Calculated properties

ZrGeSi (space group Cmcm) (face: (0 1 0)) was studied in r2SCAN, where its surface energy of the most stable (010) termination equals 1.39 J/m^2 and its work function of the most stable (010) termination equals 4.18 eV.